When the reaction Hf(NMe2)4 → C8H23HfN4* + H* (by C-H scission; Hf(NMe2)4 = tetrakis(dimethylamido)hafnium) at a full inhibitor layer of tris(dimethylamino)(methyl)silane (bound by SiMe(NMe2)3 → SiC5H15N2* + C2H6N*; 1.3 per nm²) on pristine W(110) (supercell area of 1.48 nm²) is calculated with r2SCAN+rVV10 (remark: an unconfirmed saddle; the inhibitors move aside, over an unknown barrier), the q_Bader of the reacting W atom at the transition state is 0.10 e, the q_Bader of the reacting C atom at the transition state is 0.45 e and the q_Bader of the reacting H atom at the transition state is -0.31 e.